First-principles data

## SiGe [P3m1], (11-20) surface, 7.9 Å film, hydrogen-capped
PET-MAD-S 1.6 (machine-learned potential) results
surface energy relative to the bulk and H2 molecules: 0.315 J/m²

## diamond cubic Si [Fd-3m], (111) surface, 9.4 Å film, hydrogen-capped
revPBE results
remark: doubtful: it includes the strain energy of another functional's geometry
surface energy relative to the bulk and H2 molecules: 0.119 J/m²

## diamond-cubic Ge [Fd-3m], (111) surface, 16.6 Å film, hydrogen-capped
DFT (PBEsol) results
remark: doubtful: it includes the strain energy of another functional's geometry
surface energy relative to the bulk and H2 molecules: 0.278 J/m²

## β-SiC(110) slab, H-terminated 9.3 Å slab
SevenNet-l3i5 (machine-learned potential) results
surface energy relative to the bulk and H2 molecules: -0.167 J/m²

## Ge1 Sn1(100) slab [Pmna], H-terminated 8.6 Å slab
r2SCAN meta-GGA results
surface energy relative to the bulk and H2 molecules: 0.331 J/m²